Relaxed structures from a DFT study of these cases:
- the reaction Ni(NMe3)* + NMe3(g) → Ni(NMe3)2* at the added Ni atom (originally bonded to 4 Cl) on NiCl2(10-14) with one added NiCl2 unit
- the reaction Ni(NMe3)2* + 2 Cl* → NiCl2(NMe3)2(g) at the added Ni atom (originally bonded to 4 Cl) on NiCl2(10-14) with one added NiCl2 unit
- the reaction Ni* + 2 Cl* → NiCl2(g) at the added Ni atom (originally bonded to 4 Cl) on NiCl2(10-14) with one added NiCl2 unit
- the reaction Ni* + 2 Cl* + 2 NMe3(g) → NiCl2(NMe3)2(g) at the added Ni atom (originally bonded to 4 Cl) on NiCl2(10-14) with one added NiCl2 unit
- the etch reaction NiCl2(s) + 2 NMe3(g) → NiCl2(NMe3)2(g) of bulk NiCl2 (R-3m)
- the added Ni atom (originally bonded to 4 Cl) carrying 1 NMe3 on NiCl2(10-14) with one added NiCl2 unit
- the added Ni atom (originally bonded to 4 Cl) carrying 2 NMe3 on NiCl2(10-14) with one added NiCl2 unit

They can include metastable forms and reference structures, such as a clean host or a free molecule. Learned potentials proposed many of the starting structures, and made any amorphous part.

A slab (C6Cl50H18N2Ni25, net moment 50 μB), relaxed in r2SCAN+rVV10 with the first 18 atoms held:
101
Lattice="12.4831 0 0 -4.6805 11.5724 0 0 0 30" pbc="T T F"
Cl 9.55 1.821 6
Cl 6.689 3.749 6
Cl 3.828 5.678 6
Cl 0.968 7.607 6
Cl -1.893 9.536 6
Cl 7.73 11.464 6
Cl 4.924 1.132 6.312
Cl 2.064 3.06 6.312
Cl -0.797 4.989 6.312
Cl 8.825 6.918 6.312
Cl 5.965 8.847 6.312
Cl 3.104 10.775 6.312
Ni 7.295 1.563 6.384
Ni 4.435 3.492 6.384
Ni 1.574 5.42 6.384
Ni -1.287 7.349 6.384
Ni 8.336 9.278 6.384
Ni 5.475 11.207 6.384
Ni 4.863 1.031 8.729
Cl 7.219 1.449 8.703
Cl -0.347 2.582 8.744
Ni 2.007 2.969 8.713
Cl 4.364 3.377 8.7
Cl 9.282 4.51 8.749
Ni -0.849 4.914 8.715
Cl 1.507 5.318 8.701
Cl 6.425 6.433 8.744
Ni 8.775 6.842 8.715
Cl -1.351 7.253 8.703
Ni 5.902 8.76 8.713
Cl 8.267 9.177 8.701
Ni 3.034 10.682 8.729
Cl 5.395 11.097 8.7
Cl 2.518 0.632 8.761
Cl 3.543 8.358 8.761
Cl 0.687 10.275 8.795
Cl 0.089 0.19 11.144
Cl 4.822 0.98 11.124
Ni -0.386 2.525 11.126
Cl 1.959 2.914 11.092
Ni 9.245 4.454 11.129
Cl -0.897 4.849 11.106
Cl 4.044 5.94 11.144
Ni 6.387 6.375 11.127
Cl 8.733 6.773 11.106
Cl 5.868 8.696 11.092
Cl 3.002 10.623 11.125
Ni 2.466 0.573 11.151
Cl 9.733 2.11 11.163
Cl 6.89 4.028 11.163
Ni 3.508 8.287 11.151
Ni 0.644 10.213 11.203
Cl 1.157 7.898 11.3
Cl -1.694 9.819 11.301
Ni 0.018 0.082 13.452
Cl 2.361 0.593 13.522
Ni 9.682 2.023 13.473
Ni 6.827 3.948 13.472
Ni 3.972 5.835 13.452
Cl 3.567 8.197 13.522
Cl -0.459 2.451 13.552
Cl 9.192 4.375 13.56
Cl 6.346 6.28 13.551
Cl 0.634 10.197 13.64
Ni 1.175 7.793 13.736
Ni -1.799 9.798 13.736
Cl 1.737 5.517 13.751
Cl 8.364 9.464 13.752
Cl 7.428 1.759 13.877
Cl 4.594 3.652 13.923
Cl 5.563 11.415 13.922
Cl -1.151 7.551 13.972
H 5.155 0.598 15.472
H 2.526 10.786 15.474
Cl 1.62 7.852 16.113
Cl -1.909 10.233 16.114
C 5.259 0.694 16.55
Ni 0.071 9.361 16.638
C 2.575 10.919 16.552
H 7.816 0.263 16.767
H 5.899 1.557 16.766
H 4.276 0.837 16.99
H -0.733 6.605 17.008
H -2.199 7.599 17.018
H 3.074 10.061 16.994
N 1.204 11.042 17.108
C -1.41 7.179 17.638
N -0.66 8.277 18.297
H -1.847 6.526 18.403
H 1.071 7.104 18.532
H -2.379 9.464 18.545
C 1.311 11.203 18.565
H 6.592 0.517 18.803
H 1.796 10.329 18.996
H 0.318 11.331 18.993
C 0.389 7.685 19.146
C -1.59 9.032 19.154
H 0.94 8.475 19.654
H -1.052 9.827 19.669
H -0.069 7.036 19.903
H -2.029 8.364 19.905

A slab (C6Cl50H18N2Ni25, net moment 50 μB), relaxed in r2SCAN+rVV10 with the first 18 atoms held:
101
Lattice="12.4831 0 0 -4.6805 11.5724 0 0 0 30" pbc="T T F"
Cl 9.55 1.821 6
Cl 6.689 3.749 6
Cl 3.828 5.678 6
Cl 0.968 7.607 6
Cl -1.893 9.536 6
Cl 7.73 11.464 6
Cl 4.924 1.132 6.312
Cl 2.064 3.06 6.312
Cl -0.797 4.989 6.312
Cl 8.825 6.918 6.312
Cl 5.965 8.847 6.312
Cl 3.104 10.775 6.312
Ni 7.295 1.563 6.384
Ni 4.435 3.492 6.384
Ni 1.574 5.42 6.384
Ni -1.287 7.349 6.384
Ni 8.336 9.278 6.384
Ni 5.475 11.207 6.384
Ni 4.864 1.031 8.734
Cl 7.219 1.451 8.704
Cl -0.352 2.583 8.737
Ni 2.003 2.967 8.711
Cl 4.359 3.376 8.7
Cl 9.28 4.504 8.744
Ni -0.853 4.911 8.714
Cl 1.5 5.318 8.701
Cl 6.429 6.426 8.737
Ni 8.774 6.836 8.713
Cl -1.354 7.249 8.703
Ni 5.9 8.755 8.711
Cl 8.267 9.171 8.701
Ni 3.034 10.682 8.734
Cl 5.395 11.095 8.7
Cl 2.519 0.63 8.757
Cl 3.543 8.357 8.756
Cl 0.692 10.28 8.806
Cl 0.08 0.194 11.108
Ni 2.46 0.572 11.144
Cl 4.814 0.987 11.131
Ni -0.398 2.52 11.122
Cl 1.947 2.907 11.088
Ni 9.235 4.439 11.126
Cl -0.908 4.842 11.108
Cl 4.051 5.933 11.109
Ni 6.387 6.362 11.121
Cl 8.732 6.759 11.107
Ni 3.51 8.281 11.143
Cl 5.867 8.681 11.088
Cl 3.013 10.618 11.131
Cl 9.722 2.102 11.158
Cl 6.886 4.013 11.158
Ni 0.652 10.222 11.229
Cl 1.156 7.9 11.28
Cl -1.691 9.82 11.279
Ni -0.015 0.054 13.411
Ni 3.957 5.791 13.412
Cl 2.321 0.569 13.525
Ni 9.651 1.989 13.469
Ni 6.808 3.906 13.469
Cl 3.56 8.15 13.524
Cl -0.485 2.427 13.554
Cl 9.179 4.356 13.568
Cl 1.708 5.458 13.6
Cl 6.334 6.246 13.552
Cl 8.322 9.417 13.596
Cl 0.621 10.178 13.638
Ni 1.2 7.756 13.689
Ni -1.841 9.804 13.688
Cl 7.41 1.732 13.915
Cl 4.565 3.619 13.863
Cl 5.546 11.375 13.861
Cl -1.15 7.549 13.989
H -1.076 5.485 15.561
H 9.387 6.857 15.596
Cl 1.484 7.605 16.045
Cl -2.092 10.001 16.044
Ni -0.583 8.386 16.466
C -1.071 5.49 16.648
C 9.414 6.837 16.682
H 1.72 10.221 16.77
H 0.247 11.209 16.76
H -1.661 4.643 17.016
H -0.044 5.406 16.995
H 8.86 5.963 17.042
N -1.664 6.753 17.148
H 8.957 7.749 17.062
C 0.946 10.665 17.392
N 0.225 9.598 18.127
H 1.406 11.359 18.106
H 1.963 8.439 18.391
H -1.498 10.783 18.377
C -1.664 6.711 18.616
H -2.243 5.849 18.971
H -0.642 6.617 18.977
H -2.117 7.62 19.008
C 1.192 8.905 18.996
C -0.786 10.236 18.988
H 0.681 8.145 19.586
H -1.311 9.478 19.568
H 1.655 9.624 19.684
H -0.297 10.929 19.685

A slab (C6Cl50H18N2Ni25, net moment 50 μB), relaxed in r2SCAN+rVV10 with the first 18 atoms held:
101
Lattice="12.4831 0 0 -4.6805 11.5724 0 0 0 30" pbc="T T F"
Cl 9.55 1.821 6
Cl 6.689 3.749 6
Cl 3.828 5.678 6
Cl 0.968 7.607 6
Cl -1.893 9.536 6
Cl 7.73 11.464 6
Cl 4.924 1.132 6.312
Cl 2.064 3.06 6.312
Cl -0.797 4.989 6.312
Cl 8.825 6.918 6.312
Cl 5.965 8.847 6.312
Cl 3.104 10.775 6.312
Ni 7.295 1.563 6.384
Ni 4.435 3.492 6.384
Ni 1.574 5.42 6.384
Ni -1.287 7.349 6.384
Ni 8.336 9.278 6.384
Ni 5.475 11.207 6.384
Ni 4.863 1.033 8.729
Cl 7.217 1.451 8.703
Cl -0.348 2.584 8.742
Ni 2.007 2.97 8.713
Cl 4.364 3.378 8.701
Cl 9.282 4.507 8.75
Ni -0.85 4.914 8.715
Cl 1.505 5.319 8.701
Cl 6.425 6.427 8.744
Ni 8.773 6.839 8.715
Cl -1.353 7.252 8.703
Ni 5.9 8.757 8.711
Cl 8.265 9.175 8.7
Ni 3.034 10.681 8.728
Cl 5.394 11.098 8.7
Cl 2.519 0.634 8.76
Cl 3.543 8.355 8.76
Cl 0.687 10.277 8.797
Cl 0.088 0.192 11.129
Ni 2.465 0.571 11.149
Cl 4.817 0.982 11.126
Ni -0.388 2.525 11.125
Cl 1.956 2.915 11.093
Ni 9.243 4.451 11.132
Cl -0.898 4.848 11.107
Cl 4.043 5.935 11.149
Ni 6.385 6.37 11.127
Cl 8.73 6.769 11.105
Ni 3.508 8.286 11.148
Cl 5.868 8.691 11.086
Cl 3.004 10.625 11.122
Cl 9.732 2.108 11.164
Cl 6.889 4.022 11.168
Ni 0.645 10.215 11.205
Cl 1.159 7.898 11.302
Cl -1.693 9.817 11.293
Ni 0.008 0.07 13.436
Cl 2.348 0.576 13.524
Ni 9.679 2.021 13.474
Cl -0.46 2.442 13.55
Ni 6.828 3.942 13.478
Ni 3.974 5.841 13.46
Cl 3.577 8.203 13.514
Cl 9.193 4.372 13.562
Cl 6.347 6.276 13.552
Cl 0.629 10.204 13.639
Ni 1.183 7.817 13.74
Cl 8.337 9.442 13.688
Ni -1.827 9.78 13.719
Cl 1.743 5.538 13.796
Cl 7.431 1.755 13.903
Cl 4.592 3.653 13.926
Cl 5.559 11.408 13.902
Cl -1.142 7.546 13.965
H 5.169 0.583 15.343
H 2.525 10.868 15.793
Cl 1.636 7.983 16.105
Cl -2.036 10.154 16.102
C 5.062 0.742 16.412
Ni -0.021 9.382 16.628
H 4.009 0.863 16.651
H 5.618 1.644 16.689
C 2.383 11.059 16.855
H -0.614 6.575 16.957
H -2.15 7.458 16.966
H 7.553 0.431 17.115
N 0.936 11.154 17.156
H 2.823 10.241 17.422
C -1.338 7.087 17.588
H -1.734 6.391 18.337
N -0.679 8.228 18.272
H 1.128 7.176 18.5
H -2.481 9.284 18.523
C 0.758 11.416 18.59
H -0.305 11.525 18.805
H 5.952 0.77 18.873
C 0.407 7.703 19.119
C -1.673 8.891 19.134
H 1.173 10.594 19.173
H 0.906 8.524 19.632
H -1.201 9.704 19.682
H -0.005 7.018 19.87
H -2.077 8.17 19.855

A slab (C6Cl50H18N2Ni25, net moment 50 μB), relaxed in r2SCAN+rVV10 with the first 18 atoms held:
101
Lattice="12.4831 0 0 -4.6805 11.5724 0 0 0 30" pbc="T T F"
Cl 9.55 1.821 6
Cl 6.689 3.749 6
Cl 3.828 5.678 6
Cl 0.968 7.607 6
Cl -1.893 9.536 6
Cl 7.73 11.464 6
Cl 4.924 1.132 6.312
Cl 2.064 3.06 6.312
Cl -0.797 4.989 6.312
Cl 8.825 6.918 6.312
Cl 5.965 8.847 6.312
Cl 3.104 10.775 6.312
Ni 7.295 1.563 6.384
Ni 4.435 3.492 6.384
Ni 1.574 5.42 6.384
Ni -1.287 7.349 6.384
Ni 8.336 9.278 6.384
Ni 5.475 11.207 6.384
Ni 4.864 1.032 8.734
Cl 7.22 1.451 8.704
Cl -0.354 2.584 8.739
Ni 2.004 2.966 8.712
Cl 4.362 3.375 8.7
Cl 9.278 4.506 8.747
Ni -0.853 4.911 8.713
Cl 1.502 5.315 8.701
Cl 6.429 6.427 8.738
Ni 8.773 6.837 8.714
Cl -1.355 7.249 8.704
Ni 5.9 8.756 8.711
Cl 8.266 9.171 8.702
Ni 3.035 10.682 8.734
Cl 5.394 11.095 8.701
Cl 2.518 0.632 8.757
Cl 3.543 8.357 8.756
Cl 0.692 10.283 8.803
Cl 0.081 0.193 11.109
Ni 2.46 0.571 11.145
Cl 4.814 0.985 11.131
Ni -0.398 2.519 11.122
Cl 1.948 2.906 11.09
Ni 9.234 4.44 11.126
Cl -0.909 4.842 11.108
Cl 4.05 5.934 11.11
Ni 6.385 6.362 11.123
Cl 8.729 6.76 11.11
Ni 3.509 8.282 11.144
Cl 5.864 8.681 11.09
Cl 3.011 10.618 11.132
Cl 9.721 2.1 11.159
Cl 6.884 4.014 11.159
Ni 0.652 10.223 11.232
Cl 1.156 7.902 11.277
Cl -1.688 9.82 11.276
Ni -0.017 0.046 13.41
Ni 3.953 5.788 13.411
Cl 2.32 0.562 13.529
Ni 9.651 1.984 13.468
Ni 6.803 3.905 13.469
Cl 3.554 8.148 13.529
Cl -0.487 2.423 13.553
Cl 9.177 4.354 13.564
Cl 1.704 5.456 13.595
Cl 6.33 6.243 13.555
Cl 8.319 9.409 13.59
Cl 0.618 10.173 13.643
Ni 1.195 7.753 13.688
Ni -1.844 9.797 13.685
Cl 7.41 1.732 13.913
Cl 4.562 3.615 13.866
Cl 5.543 11.371 13.867
Cl -1.153 7.543 13.969
H -1.078 5.464 15.513
H 9.376 6.832 15.545
Cl 1.469 7.592 16.048
Cl -2.099 9.978 16.045
Ni -0.607 8.349 16.466
C -1.09 5.45 16.6
C 9.39 6.795 16.631
H 1.691 10.189 16.841
H 0.216 11.175 16.835
H -1.684 4.595 16.944
H -0.068 5.362 16.961
H 8.832 5.914 16.97
H 8.928 7.699 17.02
N -1.694 6.704 17.112
C 0.909 10.618 17.463
N 0.181 9.534 18.165
H 1.358 11.296 18.199
H 1.919 8.374 18.425
H -1.553 10.702 18.414
C -1.713 6.637 18.58
H -2.293 5.767 18.912
H -0.695 6.539 18.953
H -2.174 7.537 18.981
C 1.138 8.824 19.031
C -0.844 10.149 19.024
H 0.622 8.049 19.594
H -1.371 9.377 19.583
H 1.589 9.527 19.742
H -0.37 10.832 19.74
